Co₄Pt₄NiRh₅ (space group Pm) was studied in BEEF-vdW (remark: doubtful: it includes the strain energy of another functional's geometry), where its excess enthalpy over a mechanical mixture of R3m Co₂Pt₂Ni₃ and R3m Co₂Pt₂Rh₃ equals 1.92 meV/atom.